First-principles data

DFT-r2SCAN gives Au1 Ca1 In4 [#63] a resistivity times mean free path along worst axis of 25.5 ×10⁻¹⁶ Ω m².
DFT-r2SCAN gives CaLaMg2 [P4/mmm] a resistivity times mean free path along worst axis of 23.1 ×10⁻¹⁶ Ω m² and a spin polarisation of current of -10 %.
DFT-r2SCAN predicts that Co3 Cu1 Mg2 [#166] has a resistivity times mean free path along worst axis of 12.4 ×10⁻¹⁶ Ω m² and a spin polarisation of current of 52 %.
r²SCAN+U gives Ag1 Mn4 O8 [#12] a resistivity times mean free path along worst axis of 110 ×10⁻¹⁶ Ω m² and a spin polarisation of current of 100 %.